[DFT (r2SCAN)] orthorhombic LiBH4: formation energy = -0.37 eV per atom; vs experiment: formation enthalpy = -190.8 kJ/mol (298 K)
[r2SCAN+rVV10] K4Sr3Bi3Se10 (space group C2/m): formation energy = -1.32 eV per atom